crystal	space group	theory	bulk modulus [GPa]
Zr6PtCu	Pm-3, cubic	DFT (PBEsol)	125
Sn2HfO4	P42/mbc	DFT (PBEsol)	59
Pb6S5Se	C2/m, monoclinic	SevenNet-l3i5 (machine-learned potential)	51
CsRb3Au2Bi2	Pm, monoclinic	MACE-MPA-0+D3(BJ) (machine-learned potential)	17